Relaxed structures from a DFT study of Co at the coincidence interface of Rh(111) with N-terminated WC-type TaN(0001)

They can include metastable forms and reference structures, such as a clean host or a free molecule. Learned potentials proposed many of the starting structures, and made any amorphous part.

A slab (CoN52Rh96Ta39, net moment 5.3 μB), relaxed in r2SCAN with the first 42 atoms held:
188
Lattice="10.7495 0 0 -5.3747 9.3093 0 0 0 33.78" pbc="T T F"
Ta 4.554 0.231 13.391
Ta 7.436 0.96 13.391
Ta -0.397 1.681 13.361
Ta 2.486 2.393 13.37
Ta 5.363 3.092 13.391
Ta 8.27 3.801 13.37
Ta 0.41 4.53 13.402
Ta 3.281 5.257 13.361
Ta 6.184 5.95 13.358
Ta -1.655 6.654 13.361
Ta 1.222 7.397 13.37
Ta 4.126 8.129 13.358
Ta -3.707 8.822 13.358
N 9.144 0.483 14.499
N 1.273 1.152 14.492
N 4.922 4.809 14.499
N -2.947 5.472 14.492
N 2.904 6.967 14.492
N 5.784 7.633 14.461
N -2.088 8.299 14.499
N 4.104 1.91 14.599
N 7.043 2.641 14.599
N -0.821 3.291 14.59
N 2.099 4.084 14.59
N -0.048 6.216 14.59
N 0.832 9.04 14.599
Rh 7.085 0.591 16.331
Rh 4.41 0.719 16.331
Rh 3.083 2.949 16.259
Rh 5.859 2.972 16.331
Rh 8.452 3.007 16.259
Rh 0.443 7.636 16.259
Rh 9.723 0.604 16.385
Rh 1.655 0.696 16.383
Rh 0.285 2.982 16.377
Rh 1.813 5.197 16.377
Rh 4.528 5.25 16.385
Rh -0.869 5.412 16.377
Rh 7.215 5.369 16.383
Rh 3.107 7.526 16.383
Rh 5.784 7.633 16.429
Rh -2.273 7.738 16.385
Co 2.893 0.716 5.546
N 1.256 1.184 6.437
N 4.116 1.895 6.442
N -2.072 8.372 6.436
N 9.101 0.46 6.487
N 7.014 2.615 6.496
N -0.819 3.337 6.494
N 2.054 4.054 6.514
N 4.938 4.772 6.486
N -2.9 5.5 6.488
N 0.007 6.22 6.491
N 2.891 6.921 6.492
N 5.792 7.631 6.504
N 0.825 9.077 6.515
Ta 7.451 0.968 7.509
Ta -0.414 1.669 7.514
Ta 5.368 3.097 7.52
Ta 8.265 3.816 7.518
Ta 0.39 4.533 7.513
Ta 3.3 5.237 7.494
Ta 6.206 5.944 7.498
Ta -1.657 6.682 7.512
Ta 1.233 7.402 7.498
Ta 4.142 8.114 7.489
Ta 4.563 0.231 7.603
Ta 2.472 2.4 7.6
Ta -3.735 8.816 7.593
N 9.092 0.489 9.089
N 1.242 1.19 9.084
N 4.131 1.902 9.091
N 7.021 2.622 9.1
N -0.829 3.334 9.098
N 2.065 4.047 9.11
N 4.963 4.757 9.089
N -2.893 5.482 9.092
N -0.013 6.195 9.094
N 2.886 6.919 9.085
N 5.789 7.64 9.097
N -2.068 8.352 9.084
N 0.815 9.069 9.11
Ta 4.547 0.233 10.496
Ta 7.438 0.951 10.481
Ta -0.415 1.669 10.472
Ta 2.48 2.386 10.491
Ta 5.372 3.098 10.481
Ta 8.266 3.811 10.477
Ta 0.409 4.53 10.487
Ta 3.302 5.25 10.47
Ta 6.196 5.958 10.465
Ta -1.658 6.673 10.471
Ta 1.233 7.394 10.475
Ta 4.126 8.115 10.463
Ta -3.723 8.826 10.48
N 9.091 0.479 11.88
N 1.252 1.195 11.878
N 4.137 1.91 11.912
N 7.026 2.614 11.907
N -0.821 3.336 11.897
N 2.06 4.066 11.899
N 4.951 4.764 11.88
N -2.902 5.467 11.873
N -0.01 6.195 11.896
N 2.876 6.93 11.872
N 5.78 7.631 11.865
N -2.064 8.345 11.885
N 0.821 9.066 11.91
Rh 1.729 2.211 18.543
Rh 4.439 2.217 18.527
Rh 7.143 2.199 18.527
Rh -2.257 4.549 18.544
Rh 1.761 6.832 18.543
Rh 0.4 9.175 18.527
Rh -0.958 2.197 18.553
Rh 0.411 4.53 18.564
Rh 3.116 4.512 18.553
Rh 5.817 4.528 18.558
Rh 4.453 6.843 18.572
Rh -3.614 6.875 18.572
Rh -0.926 6.882 18.553
Rh -4.983 9.183 18.572
Rh -2.29 9.213 18.558
Rh 3.08 9.16 18.558
Rh 0.406 1.431 20.742
Rh 3.101 1.427 20.74
Rh 5.786 1.427 20.732
Rh 8.467 1.434 20.734
Rh 1.752 3.749 20.735
Rh 4.441 3.746 20.733
Rh -0.936 3.76 20.735
Rh 7.128 3.752 20.74
Rh -2.271 6.085 20.742
Rh 0.418 6.083 20.735
Rh 3.099 6.076 20.742
Rh -0.924 8.412 20.734
Rh 1.754 8.412 20.74
Rh 5.789 6.077 20.753
Rh -3.616 8.415 20.753
Rh 4.437 8.411 20.753
Rh 1.756 0.656 22.947
Rh 4.442 0.654 22.944
Rh 7.13 0.65 22.944
Rh 9.819 0.653 22.945
Rh 3.101 2.983 22.945
Rh 5.789 2.98 22.944
Rh 8.477 2.977 22.945
Rh 4.443 5.308 22.945
Rh 7.134 5.306 22.947
Rh -2.275 7.633 22.945
Rh 0.409 7.633 22.945
Rh 3.098 7.632 22.946
Rh 5.787 7.634 22.949
Rh 0.414 2.982 22.951
Rh -0.93 5.305 22.951
Rh 1.754 5.306 22.951
Rh -0.933 2.203 25.126
Rh 1.757 2.206 25.127
Rh 4.443 2.205 25.125
Rh 7.129 2.202 25.125
Rh -2.276 4.528 25.126
Rh 0.411 4.531 25.128
Rh 3.099 4.532 25.126
Rh 5.786 4.529 25.124
Rh -3.619 6.857 25.125
Rh -0.934 6.859 25.126
Rh 1.752 6.86 25.126
Rh 4.441 6.858 25.125
Rh -4.963 9.188 25.126
Rh -2.275 9.187 25.125
Rh 0.409 9.187 25.125
Rh 3.097 9.187 25.124
Rh 0.415 1.428 27.279
Rh 3.101 1.429 27.278
Rh 5.79 1.428 27.278
Rh 8.477 1.429 27.278
Rh -0.929 3.757 27.28
Rh 1.758 3.756 27.28
Rh 4.445 3.755 27.278
Rh 7.134 3.756 27.278
Rh -2.272 6.083 27.279
Rh 0.416 6.082 27.28
Rh 3.103 6.083 27.279
Rh 5.79 6.084 27.277
Rh -3.617 8.409 27.277
Rh -0.928 8.409 27.278
Rh 1.759 8.409 27.278
Rh 4.447 8.41 27.277

A slab (CoN52Rh95Ta39, net moment 6.7 μB), relaxed in r2SCAN with the first 42 atoms held:
187
Lattice="10.7495 0 0 -5.3747 9.3093 0 0 0 33.78" pbc="T T F"
Ta 4.554 0.231 13.391
Ta 7.436 0.96 13.391
Ta -0.397 1.681 13.361
Ta 2.486 2.393 13.37
Ta 5.363 3.092 13.391
Ta 8.27 3.801 13.37
Ta 0.41 4.53 13.402
Ta 3.281 5.257 13.361
Ta 6.184 5.95 13.358
Ta -1.655 6.654 13.361
Ta 1.222 7.397 13.37
Ta 4.126 8.129 13.358
Ta -3.707 8.822 13.358
N 9.144 0.483 14.499
N 1.273 1.152 14.492
N 4.922 4.809 14.499
N -2.947 5.472 14.492
N 2.904 6.967 14.492
N 5.784 7.633 14.461
N -2.088 8.299 14.499
N 4.104 1.91 14.599
N 7.043 2.641 14.599
N -0.821 3.291 14.59
N 2.099 4.084 14.59
N -0.048 6.216 14.59
N 0.832 9.04 14.599
Rh 7.085 0.591 16.331
Rh 4.41 0.719 16.331
Rh 3.083 2.949 16.259
Rh 5.859 2.972 16.331
Rh 8.452 3.007 16.259
Rh 0.443 7.636 16.259
Rh 9.723 0.604 16.385
Rh 1.655 0.696 16.383
Rh 0.285 2.982 16.377
Rh 1.813 5.197 16.377
Rh 4.528 5.25 16.385
Rh -0.869 5.412 16.377
Rh 7.215 5.369 16.383
Rh 3.107 7.526 16.383
Rh 5.784 7.633 16.429
Rh -2.273 7.738 16.385
N 9.09 0.481 6.506
N 1.235 1.196 6.505
N 4.129 1.912 6.512
N 7.023 2.629 6.512
N -0.832 3.346 6.51
N 2.062 4.06 6.51
N 4.956 4.776 6.507
N -2.9 5.493 6.505
N -0.004 6.209 6.511
N 2.889 6.926 6.505
N 5.783 7.641 6.499
N -2.072 8.358 6.507
N 0.822 9.074 6.512
Ta 4.545 0.234 7.523
Ta 7.437 0.954 7.522
Ta -0.419 1.671 7.517
Ta 2.474 2.383 7.52
Ta 5.368 3.099 7.522
Ta 8.264 3.819 7.52
Ta 0.409 4.532 7.526
Ta 3.301 5.247 7.517
Ta 6.196 5.965 7.511
Ta -1.657 6.68 7.517
Ta 1.237 7.396 7.52
Ta 4.13 8.114 7.511
Ta -3.725 8.829 7.511
N 9.09 0.477 9.094
N 1.241 1.191 9.093
N 4.134 1.903 9.101
N 7.023 2.618 9.101
N -0.828 3.338 9.1
N 2.061 4.053 9.1
N 4.954 4.764 9.094
N -2.897 5.48 9.093
N -0.003 6.197 9.1
N 2.886 6.918 9.093
N 5.785 7.633 9.087
N -2.065 8.348 9.094
N 0.822 9.067 9.101
Ta 4.545 0.234 10.485
Ta 7.437 0.951 10.485
Ta -0.413 1.668 10.476
Ta 2.48 2.384 10.48
Ta 5.371 3.097 10.485
Ta 8.266 3.811 10.48
Ta 0.41 4.53 10.49
Ta 3.3 5.248 10.476
Ta 6.196 5.959 10.468
Ta -1.657 6.674 10.476
Ta 1.233 7.396 10.48
Ta 4.129 8.114 10.468
Ta -3.721 8.827 10.468
N 9.09 0.48 11.883
N 1.254 1.194 11.875
N 4.136 1.909 11.909
N 7.026 2.614 11.909
N -0.822 3.335 11.899
N 2.061 4.061 11.899
N 4.952 4.764 11.883
N -2.901 5.467 11.876
N -0.01 6.194 11.899
N 2.876 6.93 11.876
N 5.784 7.633 11.864
N -2.064 8.347 11.883
N 0.817 9.068 11.909
Rh 1.728 2.211 18.542
Rh 4.438 2.217 18.526
Rh 7.141 2.199 18.535
Rh -2.258 4.548 18.543
Rh 1.76 6.832 18.543
Rh 0.4 9.176 18.527
Rh -0.959 2.197 18.552
Rh 0.41 4.53 18.564
Rh 3.115 4.512 18.553
Rh 5.816 4.528 18.558
Rh 4.452 6.842 18.57
Rh -3.614 6.875 18.571
Rh -0.927 6.883 18.551
Rh -4.983 9.183 18.57
Rh -2.291 9.214 18.557
Rh 3.08 9.16 18.557
Rh 0.406 1.43 20.74
Rh 3.099 1.427 20.738
Rh 5.783 1.426 20.736
Rh 8.467 1.433 20.737
Rh 1.751 3.749 20.735
Rh 4.438 3.746 20.733
Rh -0.937 3.76 20.735
Rh 7.126 3.752 20.744
Rh -2.271 6.086 20.74
Rh 0.417 6.083 20.735
Rh 3.098 6.076 20.741
Rh -0.926 8.411 20.732
Rh 1.754 8.412 20.739
Rh 5.787 6.078 20.751
Rh -3.617 8.414 20.756
Rh 4.437 8.41 20.751
Rh 7.128 0.65 22.948
Rh 1.754 0.655 22.946
Rh 4.446 0.657 22.931
Rh 9.812 0.656 22.933
Rh 3.1 2.981 22.944
Rh 5.787 2.98 22.948
Rh 8.476 2.977 22.949
Rh -0.933 5.305 22.95
Rh 4.444 5.308 22.944
Rh 7.133 5.299 22.934
Rh -2.277 7.633 22.944
Rh 0.407 7.634 22.944
Rh 3.098 7.633 22.946
Rh 5.786 7.634 22.948
Rh 0.412 2.979 22.95
Rh 1.753 5.306 22.952
Rh -0.933 2.196 25.125
Rh 1.756 2.201 25.125
Rh 4.441 2.198 25.125
Rh 7.128 2.202 25.136
Rh -2.282 4.533 25.126
Rh 0.407 4.529 25.128
Rh 3.102 4.529 25.126
Rh 5.79 4.534 25.124
Rh -3.62 6.87 25.14
Rh -0.938 6.861 25.124
Rh 1.751 6.863 25.126
Rh 4.443 6.86 25.123
Rh -4.952 9.181 25.14
Rh -2.286 9.18 25.139
Rh 0.401 9.188 25.125
Rh 3.102 9.188 25.125
Co -3.619 8.41 27.215
Rh 0.421 1.423 27.277
Rh 3.09 1.422 27.277
Rh 5.779 1.422 27.281
Rh 8.484 1.424 27.279
Rh -0.931 3.756 27.282
Rh 1.755 3.752 27.279
Rh 4.442 3.756 27.28
Rh 7.132 3.766 27.28
Rh -2.275 6.092 27.277
Rh 0.411 6.082 27.279
Rh 3.103 6.084 27.277
Rh 5.788 6.094 27.275
Rh -0.942 8.405 27.276
Rh 1.757 8.407 27.281
Rh 4.454 8.405 27.276
